Relaxed structures from a DFT study of F on O's site in amorphous Ga-Zn oxide (Ga:Zn = 5:1)

They can include metastable forms and reference structures, such as a clean host or a free molecule. Learned potentials proposed many of the starting structures, and made any amorphous part.

A periodic cell (FGa60O101Zn12, charge +1), relaxed in r2SCAN:
174
Lattice="12.8269 0 0 0 12.8269 0 0 0 12.8269" pbc="T T T"
O 5.407 6.061 0.101
O 8.12 5.151 0.238
Ga 1.514 4.062 0.331
O 2.443 8.683 0.302
Ga 5.117 12.733 0.256
Ga 8.44 9.236 0.498
Ga 6.34 4.551 0.569
O 10.282 8.841 0.581
O 6.745 2.741 0.749
Ga 3.844 9.796 0.833
O 0.011 10.319 0.804
Ga 1.264 11.729 0.829
O 11.296 1 1.034
O 12.491 4.832 1.018
O 12.723 7.633 1.171
O 3.789 0.703 1.309
Ga 5.792 7.553 1.31
Ga 11.002 10.439 1.272
O 2.189 5.529 1.375
Ga 0.24 1.781 1.49
Ga 3.567 2.467 1.489
Ga 1.175 9.007 1.612
O 6.373 12.476 1.579
O 7.435 8.313 1.815
O 2.42 10.737 1.839
O 9.177 10.762 1.766
O 1.813 2.905 2.015
Ga 8.698 4.822 1.958
Zn 7.061 1.371 2.1
Ga 0.624 6.243 2.105
O 0.902 0.153 2.216
O 4.568 3.832 2.336
O 4.923 9.567 2.333
Ga 11.369 4.376 2.44
Ga 10.417 1.613 2.539
O 9.673 3.359 2.524
O 6.947 4.984 2.484
Ga 3.578 5.469 2.533
O 10.102 5.904 2.453
O 4.743 6.832 2.644
O 12.092 2.69 2.854
Zn 5.631 11.291 2.921
O 8.78 0.778 3.045
O 1.589 7.759 3.042
O 11.693 10.643 3.095
Ga 8.802 11.755 3.225
Ga 12.615 12.159 3.544
Zn 2.743 12.789 3.511
Ga 5.965 3.943 3.649
O 12.443 5.543 3.59
Ga 7.722 8.881 3.568
O 6.827 2.347 3.782
Zn 4.574 8.41 3.805
O 11.317 0.566 3.882
Ga 10.621 6.865 3.946
O 7.322 10.755 3.912
Zn 1.849 3.37 3.993
O 9.459 8.408 3.955
O 2.909 5.079 4.244
O 4.305 11.862 4.187
O 2.985 1.809 4.346
O 11.908 8.156 4.295
Ga 10.79 9.693 4.494
O 6.408 8.145 4.592
Ga 0.826 7.717 4.714
Ga 8.338 1.909 4.811
O 9.672 11.207 4.774
O 1.141 12.139 4.762
Ga 11.899 1.986 4.976
O 0.325 3.328 5.184
O 10.11 2.581 5.317
O 5.535 4.733 5.299
O 3.652 7.687 5.292
O 10.573 5.759 5.484
Ga 12.387 4.997 5.638
Ga 3.956 5.857 5.553
O 8.243 0.313 5.807
O 1.375 9.146 5.798
Ga 8.066 11.117 5.857
Ga 4.791 11.857 5.914
O 0.74 6.389 6.019
Ga 3.461 1.759 6.08
O 7.595 2.869 6.327
Ga 6.937 7.939 6.325
O 12.02 0.741 6.426
O 8.255 9.23 6.367
O 11.238 9.859 6.356
O 4.964 0.791 6.497
O 7.656 6.23 6.544
Ga 3.104 8.963 6.523
Ga 0.807 12.698 6.484
Zn 10.19 0.057 6.705
Ga 6.902 4.517 6.698
O 6.397 11.274 6.699
O 3.962 10.512 6.897
Zn 6.809 1.137 6.96
Ga 9.517 6.132 7.013
Ga 0.103 9.726 6.988
O 2.226 0.797 7.123
Ga 10.107 3.144 7.1
O 11.791 4.037 7.272
O 3.2 3.065 7.38
O 4.088 5.906 7.401
O 5.631 8.402 7.545
Ga 9.774 9.298 7.451
O 9.258 11.293 7.518
O 0.835 11.27 7.663
Zn 1.167 7.066 7.832
O 9.147 4.507 7.852
O 10.041 7.565 7.897
O 9.899 1.581 8.056
O 2.824 8.12 8.132
Ga 5.586 10.248 8.11
Ga 4.167 4.299 8.255
O 6.05 4.179 8.355
O 0.011 8.584 8.397
Ga 2.389 1.758 8.743
Ga 4.472 7.455 8.679
O 7.197 0.448 8.767
Ga 12.681 4.084 8.891
O 1.035 5.502 8.875
Ga 8.123 11.55 8.951
O 7.167 10.07 9.183
O 4.781 11.512 9.32
F 10.166 9.583 9.43
Ga 8.826 1.232 9.461
Ga 1.25 11.443 9.485
O 0.972 2.74 9.556
O 1.585 0.368 9.806
Zn 5.403 0.441 9.755
O 4.005 1.803 9.771
Zn 9.504 4.226 9.836
Ga 11.93 9.199 9.829
O 3.485 4.422 9.972
Ga 6.516 4.968 9.999
O 5.407 6.449 9.981
O 11.37 4.251 10.14
O 12.351 10.995 10.063
O 4.885 8.896 10.191
O 8.2 5.572 10.267
O 9.112 12.38 10.271
Ga 2.029 5.501 10.404
O 2.238 10.226 10.416
O 8.385 2.642 10.485
Ga 4.036 10.499 10.645
O 2.872 7.049 10.887
Zn 6.856 9.221 10.905
O 11.519 1.011 10.967
Ga 0.561 1.482 10.99
Ga 4.211 3.098 11.073
O 12.554 8.293 11.243
O 5.973 3.73 11.311
Zn 1.681 8.554 11.363
Ga 4.622 7.233 11.53
Ga 11.88 12.056 11.477
O 5.912 0.817 11.647
O 0.833 4.977 11.661
Ga 8.753 6.358 11.834
Ga 7.266 2.116 11.916
O 7.981 7.993 11.932
Ga 11.721 4.692 11.966
O 10.618 6.284 11.994
Ga 8.815 11.992 12.119
O 7.695 10.574 12.225
O 0.712 12.571 12.16
Ga 10.475 1.77 12.36
O 4.277 11.188 12.39
O 10.557 11.433 12.503
O 8.744 0.969 12.593
O 0.609 2.44 12.592
O 3.315 3.317 12.644
O 10.451 3.525 12.584
Ga 11.513 7.728 12.663
O 5.127 8.57 12.735

A periodic cell (FGa60O101Zn12, charge +1), relaxed in HSE06:
174
Lattice="12.8269 0 0 0 12.8269 0 0 0 12.8269" pbc="T T T"
O 5.431 6.056 0.081
O 8.143 5.163 0.237
Ga 5.124 12.728 0.241
Ga 1.502 4.065 0.339
O 2.439 8.694 0.3
Ga 6.372 4.55 0.528
Ga 8.445 9.236 0.498
O 10.286 8.846 0.57
O 6.759 2.742 0.728
Ga 3.847 9.791 0.835
O 0.007 10.325 0.83
Ga 1.264 11.73 0.856
O 11.3 1.01 1.044
O 12.485 4.835 1.015
O 3.796 0.725 1.239
O 12.73 7.635 1.161
Ga 5.801 7.533 1.294
Ga 10.998 10.435 1.279
O 2.176 5.52 1.393
Ga 0.243 1.782 1.503
Ga 3.561 2.473 1.464
Ga 1.179 9.011 1.611
O 6.356 12.487 1.585
O 7.429 8.316 1.807
O 2.414 10.722 1.841
O 9.179 10.742 1.78
O 1.816 2.897 2.018
Ga 8.7 4.824 1.958
Zn 7.066 1.376 2.095
Ga 0.617 6.252 2.106
O 0.894 0.151 2.238
O 4.917 9.578 2.334
O 4.551 3.816 2.351
Ga 11.373 4.382 2.441
Ga 10.417 1.62 2.541
O 9.683 3.364 2.505
O 6.946 4.971 2.457
Ga 3.577 5.458 2.532
O 10.095 5.899 2.473
O 4.742 6.82 2.621
O 12.091 2.697 2.854
Zn 5.62 11.297 2.924
O 8.786 0.775 3.039
O 1.568 7.767 3.045
O 11.676 10.656 3.104
Ga 8.797 11.755 3.221
Ga 5.965 3.945 3.63
O 12.436 5.555 3.584
Ga 7.724 8.886 3.556
Ga 12.597 12.166 3.555
Zn 2.706 12.777 3.599
O 6.845 2.362 3.772
Zn 4.598 8.392 3.791
O 11.317 0.584 3.887
O 7.322 10.754 3.909
Zn 1.855 3.37 3.999
Ga 10.618 6.866 3.953
O 9.456 8.408 3.956
O 2.917 5.08 4.246
O 4.299 11.868 4.203
O 11.897 8.161 4.296
O 2.955 1.798 4.391
Ga 10.779 9.695 4.491
O 6.427 8.136 4.586
Ga 0.81 7.725 4.714
Ga 8.332 1.918 4.818
O 9.662 11.207 4.77
O 1.106 12.135 4.791
Ga 11.888 2.001 4.978
O 0.308 3.342 5.172
O 10.1 2.591 5.322
O 5.544 4.744 5.277
O 3.67 7.689 5.289
O 10.577 5.766 5.492
Ga 3.965 5.862 5.542
Ga 12.384 5.005 5.641
O 8.236 0.319 5.798
O 1.375 9.138 5.809
Ga 8.065 11.114 5.85
Ga 4.792 11.847 5.924
O 0.729 6.397 6.015
Ga 3.45 1.746 6.114
O 7.573 2.873 6.322
Ga 6.948 7.935 6.318
O 11.239 9.858 6.35
O 12.008 0.758 6.426
O 8.255 9.233 6.364
O 4.95 0.776 6.509
O 7.657 6.224 6.544
Ga 3.107 8.951 6.521
Ga 0.785 12.713 6.509
Zn 10.175 0.069 6.707
Ga 6.887 4.52 6.685
O 6.399 11.27 6.695
O 3.973 10.494 6.893
Zn 6.8 1.136 6.952
Ga 9.514 6.127 7.016
Ga 0.102 9.733 6.987
Ga 10.124 3.147 7.105
O 2.204 0.802 7.152
O 11.805 4.03 7.274
O 3.21 3.051 7.407
O 4.095 5.899 7.385
Ga 9.776 9.297 7.437
O 5.648 8.397 7.544
O 9.254 11.293 7.507
O 0.811 11.279 7.676
Zn 1.159 7.064 7.834
O 9.163 4.504 7.85
O 10.026 7.568 7.885
O 9.89 1.59 8.056
O 2.837 8.101 8.123
Ga 5.593 10.242 8.107
O 6.045 4.192 8.348
Ga 4.164 4.307 8.256
O 0.007 8.591 8.391
Ga 4.486 7.45 8.665
O 7.195 0.445 8.756
Ga 2.385 1.76 8.77
Ga 12.684 4.086 8.898
O 1.033 5.504 8.886
Ga 8.12 11.554 8.933
O 7.172 10.076 9.174
O 4.79 11.497 9.321
F 10.182 9.584 9.415
Ga 8.813 1.231 9.451
Ga 1.25 11.446 9.494
O 0.961 2.733 9.565
O 1.581 0.367 9.826
Zn 5.395 0.434 9.759
O 3.994 1.8 9.802
Zn 9.499 4.22 9.838
Ga 11.937 9.202 9.827
O 3.475 4.425 9.965
Ga 6.514 4.97 9.993
O 5.396 6.441 9.971
O 11.369 4.272 10.132
O 12.363 10.989 10.087
O 4.897 8.887 10.196
O 8.194 5.567 10.273
O 9.106 12.381 10.252
Ga 2.025 5.503 10.413
O 2.251 10.226 10.4
O 8.37 2.635 10.473
Ga 4.046 10.487 10.645
O 2.87 7.041 10.903
Zn 6.882 9.224 10.893
O 11.534 0.996 10.984
Ga 0.563 1.48 11.005
Ga 4.204 3.118 11.075
O 12.554 8.3 11.24
O 5.966 3.737 11.304
Zn 1.686 8.558 11.363
Ga 4.622 7.235 11.521
Ga 11.902 12.049 11.501
O 5.946 0.791 11.637
O 0.829 4.968 11.663
Ga 8.764 6.364 11.825
Ga 7.28 2.093 11.91
O 7.993 7.994 11.93
Ga 11.719 4.697 11.958
O 10.625 6.292 11.991
Ga 8.832 11.989 12.094
O 7.718 10.574 12.221
O 0.725 12.564 12.183
Ga 10.489 1.762 12.365
O 4.293 11.172 12.386
O 10.564 11.443 12.515
O 8.761 0.96 12.573
O 0.617 2.432 12.606
O 3.306 3.346 12.64
O 10.459 3.515 12.553
Ga 11.519 7.734 12.659
O 5.113 8.553 12.742

A periodic cell (FGa60O101Zn12, charge -1), relaxed in r2SCAN:
174
Lattice="12.8269 0 0 0 12.8269 0 0 0 12.8269" pbc="T T T"
O 5.413 6.01 0.075
O 8.186 5.152 0.173
Ga 5.149 12.703 0.212
Ga 1.54 4.122 0.308
Ga 8.527 11.893 0.29
O 2.483 8.615 0.366
Ga 8.47 8.925 0.373
Ga 6.425 4.535 0.452
O 6.683 2.72 0.634
O 10.286 8.894 0.717
Ga 3.882 9.754 0.835
O 0.035 10.467 0.763
Ga 1.304 11.839 0.879
O 12.475 4.957 0.986
O 11.309 0.976 1.059
Ga 11.024 10.589 1.245
Ga 0.33 1.693 1.296
Ga 5.826 7.459 1.311
O 12.687 7.763 1.257
O 4.022 0.736 1.396
Ga 3.638 2.482 1.413
O 2.184 5.556 1.406
O 6.613 12.437 1.385
Ga 1.184 9.107 1.611
O 7.491 8.188 1.811
O 2.433 10.719 1.804
O 1.857 2.869 1.88
Ga 8.755 4.916 1.915
O 9.277 11.197 1.888
Zn 7.154 1.431 1.998
Ga 0.645 6.348 2.099
O 4.553 3.862 2.323
O 4.984 9.599 2.316
O 0.964 0.147 2.397
O 9.786 3.466 2.449
Ga 11.457 4.43 2.444
O 6.978 5.03 2.383
O 10.14 6.008 2.41
Ga 10.57 1.707 2.581
Ga 3.571 5.476 2.56
O 12.219 2.725 2.727
O 4.748 6.838 2.663
Zn 5.736 11.332 2.849
O 8.886 0.97 3.015
O 1.603 7.83 3.07
O 11.711 10.668 3.111
Ga 7.726 8.941 3.521
Ga 8.793 11.989 3.482
Zn 2.728 12.813 3.538
O 6.83 2.435 3.611
Ga 5.984 4.026 3.589
O 12.51 5.581 3.573
Ga 12.645 12.157 3.634
Zn 4.594 8.46 3.792
O 7.371 10.766 3.818
Zn 1.754 3.367 3.897
Ga 10.602 6.952 3.906
O 11.399 0.629 3.958
O 9.457 8.493 3.95
O 4.338 11.887 4.043
O 2.905 5.074 4.262
O 11.896 8.196 4.318
O 2.8 1.8 4.401
Ga 10.786 9.759 4.529
O 6.421 8.247 4.589
Ga 8.282 1.939 4.712
Ga 0.808 7.74 4.727
O 9.717 11.291 4.9
O 1.146 12.004 4.879
Ga 11.907 1.994 5.11
O 0.27 3.381 5.176
O 5.602 4.815 5.24
O 7.785 0.241 5.294
O 3.675 7.718 5.28
O 10.09 2.516 5.363
O 10.545 5.772 5.384
Ga 4.016 5.886 5.521
Ga 12.339 5.043 5.639
Ga 4.746 11.814 5.801
O 1.342 9.109 5.883
O 0.699 6.412 6.035
Ga 8.083 11.243 5.979
Ga 3.359 1.767 6.114
O 7.481 2.826 6.168
Ga 6.953 8.095 6.327
O 4.833 0.744 6.375
O 8.339 9.324 6.447
O 11.235 9.858 6.388
O 12.146 0.777 6.544
O 7.636 6.379 6.497
Ga 3.112 8.982 6.528
O 6.319 11.196 6.6
Ga 0.871 12.602 6.57
Ga 7.053 4.541 6.686
Zn 6.677 1.115 6.777
O 3.838 10.587 6.814
Zn 10.447 0.092 6.939
Ga 9.483 6.127 6.918
Ga 10.028 3.171 7.126
Ga 0.069 9.676 7.075
O 2.199 0.784 7.233
O 11.706 4.092 7.283
O 3.169 3.076 7.395
O 4.112 5.951 7.375
O 8.957 11.964 7.492
O 8.899 4.509 7.562
O 5.65 8.527 7.58
Ga 9.883 9.115 7.57
Zn 1.186 7.07 7.841
O 0.743 11.23 7.79
O 10.238 7.387 7.882
O 9.921 1.662 8.132
O 2.845 8.135 8.142
Ga 4.193 4.318 8.178
Ga 5.699 10.38 8.16
O 6.068 4.203 8.27
O 12.813 8.543 8.498
O 6.888 0.777 8.63
Ga 4.517 7.501 8.681
Ga 2.291 1.711 8.842
O 1.091 5.46 8.827
Ga 12.672 4.092 8.879
Ga 8.926 10.744 8.96
Ga 8.6 0.922 9.183
O 7.186 10.266 9.32
O 4.669 11.498 9.287
O 0.9 2.712 9.591
Ga 1.068 11.383 9.627
Zn 5.338 0.439 9.662
O 3.874 1.739 9.837
O 1.413 0.301 9.92
O 3.555 4.442 9.916
Ga 6.598 4.934 9.9
O 5.553 6.481 9.934
Ga 11.862 9.009 9.973
O 11.413 4.342 10.146
O 12.154 10.883 10.137
O 9.303 12.216 10.067
O 8.349 5.298 10.213
O 4.883 8.906 10.232
Zn 9.606 3.768 10.389
Ga 2.094 5.505 10.356
O 8.409 2.269 10.464
O 2.158 10.237 10.54
Ga 3.975 10.492 10.63
F 10.204 8.831 10.665
O 2.99 7.04 10.819
Ga 10.934 12.011 10.918
O 11.476 0.945 11.032
Ga 4.232 3.101 11.016
Zn 6.827 9.308 10.952
Ga 0.481 1.451 11.121
O 6.007 3.705 11.207
O 12.699 8.185 11.345
Zn 1.761 8.46 11.421
Ga 4.728 7.214 11.493
O 5.843 0.767 11.583
O 0.937 5.135 11.677
Ga 8.858 6.275 11.678
Ga 7.232 1.979 11.843
O 7.904 7.821 11.825
Ga 11.829 4.583 11.993
O 10.665 6.247 12.073
O 10.313 3.444 12.318
Ga 10.384 1.643 12.423
O 7.674 10.409 12.445
O 4.3 11.151 12.39
O 0.261 2.795 12.477
O 10.364 11.486 12.534
O 3.305 3.307 12.577
O 1.117 0.476 12.684
O 8.652 0.893 12.739
Ga 11.507 7.749 12.696
O 5.174 8.519 12.759

A periodic cell (FGa60O101Zn12, charge -1), relaxed in HSE06:
174
Lattice="12.8269 0 0 0 12.8269 0 0 0 12.8269" pbc="T T T"
O 5.434 6.007 0.057
O 8.204 5.155 0.166
Ga 5.157 12.695 0.202
Ga 1.534 4.12 0.317
Ga 8.538 11.884 0.29
Ga 6.449 4.531 0.409
O 2.478 8.625 0.361
Ga 8.471 8.922 0.374
O 6.707 2.721 0.618
O 10.287 8.893 0.706
Ga 3.881 9.752 0.833
O 0.032 10.467 0.784
Ga 1.294 11.839 0.903
O 12.471 4.957 0.982
O 11.308 0.98 1.071
O 12.694 7.76 1.244
Ga 11.022 10.582 1.246
Ga 0.33 1.693 1.306
Ga 5.83 7.441 1.296
O 4.042 0.754 1.36
Ga 3.634 2.485 1.403
O 2.172 5.546 1.424
O 6.61 12.439 1.385
Ga 1.187 9.105 1.607
O 7.482 8.195 1.805
O 2.426 10.711 1.799
O 1.859 2.862 1.885
Ga 8.755 4.908 1.909
O 9.282 11.197 1.884
Zn 7.146 1.431 1.999
Ga 0.637 6.352 2.1
O 4.541 3.852 2.335
O 4.969 9.611 2.316
O 0.957 0.142 2.416
O 9.79 3.467 2.443
Ga 11.458 4.43 2.438
O 6.979 5.019 2.357
O 10.13 5.999 2.417
Ga 10.568 1.711 2.588
Ga 3.569 5.467 2.561
O 4.748 6.827 2.644
O 12.215 2.728 2.721
Zn 5.722 11.335 2.854
O 8.887 0.966 3.021
O 1.583 7.834 3.071
O 11.696 10.681 3.118
Ga 7.725 8.945 3.514
Ga 8.79 11.984 3.475
O 6.841 2.446 3.605
Ga 5.988 4.03 3.572
O 12.497 5.589 3.563
Ga 12.629 12.163 3.644
Zn 2.697 12.803 3.6
Zn 4.612 8.444 3.781
O 7.369 10.767 3.801
Zn 1.764 3.366 3.912
Ga 10.597 6.949 3.901
O 9.452 8.49 3.942
O 11.4 0.645 3.965
O 4.332 11.898 4.06
O 2.915 5.074 4.265
O 11.884 8.197 4.306
O 2.78 1.794 4.444
Ga 10.775 9.757 4.521
O 6.432 8.249 4.586
Ga 8.273 1.936 4.715
Ga 0.79 7.747 4.725
O 9.704 11.283 4.89
O 1.12 12.01 4.899
Ga 11.898 2.005 5.119
O 0.248 3.395 5.164
O 5.613 4.825 5.221
O 7.781 0.243 5.297
O 3.69 7.717 5.278
O 10.081 2.514 5.371
O 10.544 5.779 5.383
Ga 4.029 5.888 5.513
Ga 12.329 5.051 5.64
Ga 4.748 11.805 5.812
O 1.34 9.1 5.89
O 0.683 6.418 6.028
Ga 8.088 11.249 5.98
Ga 3.359 1.756 6.144
O 7.468 2.831 6.16
Ga 6.961 8.098 6.322
O 4.828 0.731 6.389
O 8.341 9.327 6.444
O 11.242 9.852 6.372
O 12.145 0.793 6.547
O 7.632 6.38 6.49
Ga 3.113 8.97 6.524
O 6.323 11.188 6.597
Ga 0.861 12.618 6.586
Ga 7.048 4.544 6.679
Zn 6.673 1.118 6.779
O 3.844 10.569 6.807
Ga 9.474 6.13 6.908
Zn 10.44 0.124 6.957
Ga 10.028 3.181 7.126
Ga 0.07 9.687 7.071
O 2.191 0.786 7.26
O 11.707 4.09 7.287
O 3.184 3.063 7.418
O 4.121 5.943 7.363
O 8.893 4.514 7.543
O 8.961 11.967 7.486
O 5.665 8.526 7.583
Ga 9.891 9.116 7.552
Zn 1.173 7.068 7.84
O 0.728 11.24 7.795
O 10.224 7.389 7.869
O 9.91 1.681 8.139
O 2.855 8.114 8.132
Ga 4.194 4.324 8.181
Ga 5.722 10.374 8.162
O 6.067 4.216 8.267
O 12.802 8.552 8.488
O 6.894 0.782 8.632
Ga 4.529 7.498 8.669
O 1.081 5.463 8.839
Ga 2.293 1.713 8.866
Ga 12.67 4.089 8.886
Ga 8.94 10.751 8.949
Ga 8.599 0.928 9.19
O 7.208 10.256 9.312
O 4.694 11.486 9.289
O 0.891 2.703 9.593
Ga 1.069 11.389 9.63
Zn 5.34 0.44 9.664
O 1.417 0.301 9.942
O 3.873 1.743 9.862
O 3.545 4.446 9.912
Ga 6.594 4.939 9.898
O 5.541 6.478 9.927
Ga 11.863 9.019 9.966
O 11.414 4.337 10.15
O 12.159 10.888 10.141
O 9.322 12.221 10.051
O 8.343 5.298 10.218
O 4.892 8.901 10.236
Zn 9.601 3.77 10.408
Ga 2.089 5.509 10.361
O 8.405 2.266 10.473
O 2.171 10.24 10.518
F 10.201 8.832 10.635
Ga 3.985 10.486 10.626
O 2.983 7.036 10.832
Zn 6.847 9.305 10.943
Ga 10.937 12.009 10.923
O 11.482 0.937 11.046
Ga 4.227 3.121 11.02
Ga 0.482 1.446 11.138
O 5.997 3.724 11.209
O 12.694 8.202 11.34
Zn 1.761 8.471 11.417
Ga 4.721 7.217 11.487
O 5.87 0.745 11.578
O 0.937 5.121 11.678
Ga 8.867 6.28 11.67
O 7.915 7.821 11.824
Ga 7.251 1.946 11.853
Ga 11.832 4.582 11.991
O 10.672 6.252 12.062
O 10.325 3.435 12.317
Ga 10.397 1.639 12.433
O 7.686 10.406 12.446
O 4.308 11.142 12.385
O 0.267 2.788 12.487
O 10.371 11.482 12.535
O 3.3 3.321 12.578
O 1.106 0.47 12.705
O 8.669 0.878 12.732
Ga 11.513 7.749 12.69
O 5.161 8.504 12.765
